Calculations on Na2CO3 [C2/m] with mBJ yield a computed smallest direct gap of 7.561 eV.
Calculations on AgBiO<sub>2</sub> [P4mm, tetragonal] with MACE-MPA-0 (machine-learned potential) (remark: doubtful: it relaxed to a cell whose proportions differ from the given one's by over 8%) yield a lowest optical phonon at the zone centre (negative if imaginary) of 82.95 cm⁻¹.
Calculations on Cd4TeS3 [P-43m] with Stillinger-Weber (force field) yield a volume of 27 Å³ per atom.
Calculations on GeHf<sub>2</sub>N<sub>4</sub> [Pm, monoclinic] with PBE (remark: doubtful) yield a hole mass (harmonic mean over directions) of 2.275 m_e.
With PBEsol, we obtain for Pb<sub>2</sub>FeNbO<sub>6</sub> [Pmm2, orthorhombic] (opposite spins on successive (010) layers) a largest spin moment on one atom of 3.876 μB. When PbFe0.5Nb0.5O3 (alloy, rhombohedral perovskite, R3) is measured, the ordered moment is 0.8 μB (polycrystal, for Fe, 77 K, neutron diffraction).
Calculations on BaMnO<sub>2</sub>S [P4/mmm, tetragonal] (with the lattice vectors of BaTiO<sub>2</sub>S) with RPBE yield a density of states within about 0.2 eV of the Fermi level of 0.745 states/eV per atom, a spin polarisation near the Fermi level of 54.47 % and a largest spin moment on one atom of 3.320 μB.
Calculations on HfZrCN [P2/m, monoclinic] (ordered P2/m structure with 67% unlike-atom pairs) with PW91 (remark: doubtful: it includes the strain energy of another functional's geometry) yield an energy relative to the P2/m order with 25% unlike pairs of 3.972 meV/atom.
Calculations on B2 RuAl (-2.4% (001) biaxial strain) with WC yield a density of states within about 0.2 eV of the Fermi level of 0.736 states/eV per atom and a mean Fermi velocity of 5.828 10⁵ m/s.
Calculations on In2SeS [Cm] with PBEsol+D3(BJ) yield a formation energy of -0.5 eV per atom.
With PBEsol, we obtain for Ti<sub>3</sub>AlC [Pm-3m, cubic] a lattice constant a of 4.141 Å, a density of 4.269 g/cm³, a mean distance to the nearest neighbour of 2.242 Å, a shortest distance from C to its first shell of neighbours of 2.071 Å and a longest distance from C to its first shell of neighbours of 2.071 Å. In the lab, it shows a = 4.15 Å (ordered fcc).
With PBEsol, we obtain for a sheet of CdI<sub>2</sub> (biaxial in-plane strain ε = -0.8%) a mean distance to the nearest neighbour of 2.969 Å, a height between the outermost atoms of 3.442 Å, a shortest distance from I to its first shell of neighbours of 2.969 Å and a longest distance from I to its first shell of neighbours of 2.969 Å.
With PBE+rVV10L, we obtain for NaCl-type AgF (remark: doubtful) a density of states within about 0.2 eV of the Fermi level of 0.183 states/eV per atom.
Calculations on NbMnC [Pnc2, orthorhombic] with r2SCAN (remark: doubtful: it includes the strain energy of another functional's geometry) yield a formation energy of -0.2 eV per atom.
With PBEsol, we obtain for Cd<sub>3</sub>MgTe<sub>2</sub>Se<sub>2</sub> [Pm, monoclinic] a computed band gap of 0.4 eV.
With LDA, we obtain for inverse spinel Fe<sub>3</sub>O<sub>4</sub> (+2.4% (001) biaxial strain) (remark: not the ground state) a magnetic moment of 1.9 μB per atom. Experiment gives unstrained Fe3O4 (inverse spinel, Fd-3m) a saturation moment per atom of 0.586 μB (low temperature).
Calculations on NbN [Fm-3m, cubic] (at p = 8 GPa) with r2SCAN yield a density of states within about 0.2 eV of the Fermi level of 0.423 states/eV per atom and a mean Fermi velocity of 9.007 10⁵ m/s.
Calculations on RuFe3Si4 [R3] with PBE (remark: doubtful: the gap is so narrow that the bands may be crossed or inverted) yield a computed smallest direct gap of 0.181 eV.
With PBE, we obtain for CaCeFe2O6 [R32] (at 8 GPa) a largest spin moment on one atom of 2.247 μB.
With PET-MAD-S 1.6 (machine-learned potential), we obtain for Pb<sub>3</sub>Si<sub>3</sub>N<sub>8</sub> [R-3m, rhombohedral] a shear modulus (Hill average) of 114.2 GPa, a Young's modulus (Hill average) of 286.3 GPa, an elastic constant C11 of 357.1 GPa, an elastic constant C12 of 117.1 GPa, an elastic constant C13 of 96.59 GPa and an elastic constant C33 of 409.2 GPa.
With PBE, we obtain for Mg<sub>3</sub>CdZn<sub>2</sub>Se<sub>6</sub> [P3m1, trigonal] a lattice constant a of 4.200 Å, a lattice constant c of 20.63 Å, a density of 4.162 g/cm³ and a mean distance to the nearest neighbour of 2.547 Å.
Calculations on a sheet of GeSSe with PBEsol yield a mean distance to the nearest neighbour of 2.465 Å, a height between the outermost atoms of 2.892 Å, a lattice constant a of 3.486 Å and a mean distance from the Ge site to its 6 nearest neighbours of 2.479 Å.
Calculations on Ti3Pd3GeSi2 [P-62m] with LDA yield a formation energy of -0.8 eV per atom.
Calculations on 10H-SiC [P3m1] with revPBE yield an electron effective mass of 0.49 electron masses. Measurements on SiC (α, P63mc) find an electron mass of 0.6 m_e (averaged effective mass).
Calculations on EuRu<sub>4</sub>P<sub>12</sub> [Im-3, cubic] with r2SCAN yield a volume of 15 Å³ per atom.